DFT results

[r2SCAN] non-crystalline InGaZnO4, In atom (bonded to 6 O; to 5 O without the defect; 3.39 Å from the defect) at interstitial H (charge +1; as a hydroxyl; nearest metals Ga at 2.4 Å, Zn at 2.5 Å, Zn at 2.7 Å, Zn at 2.8 Å and Ga at 2.9 Å) (remark: such values missed their lab check, which had only other elements; a learned potential made the glass; includes a lasting rearrangement of the glass): ¹¹⁵In C_Q = 257 MHz, asymmetry parameter of the nuclear quadrupole interaction = 0.33